Computed values

Calculations on ZnPtV4 (P4/mmm, tetragonal) with HSE yield a calculated energy gap of 0.0 eV.

With HSE, we obtain for Pt2Na2P2S7O (Cm, monoclinic) a calculated energy gap of 2.7 eV.